Within r2SCAN molecular dynamics, one impact of a neutral 50 eV Ar atom on Mo(110)-(2×1)-O, 0.5 ML O in threefold hollow sites (incident at 30° from the normal, on a line that passes 0.18 Å from Mo at the top and 1.82 Å from O 1.1 Å above the top, slab at 0 K) (remark: not checked against measurements; one trajectory, not a mean) is found to have a number of the slab's bonds left broken (between the atoms that remain, after relaxing) of 2 and a number of new bonds in the slab (between the atoms that remain, after relaxing) of 2.